Calculated properties

Compound, Case, Theory, Remark, C_Q (e²qQ/h) of ⁷¹Ga [MHz]
amorphous InGaZnO4, "Ga atom (bonded to 4 O; 3.33 Å from the defect) at interstitial H (charge -1; as H on metal; nearest metals In at 1.9 Å, In at 2.0 Å, Zn at 3.3 Å, Zn at 3.3 Å and Ga at 3.3 Å)", HSE06 on r2SCAN geometries, such values missed their lab check; a learned potential made the glass; usually not the lowest form at this charge, 22.2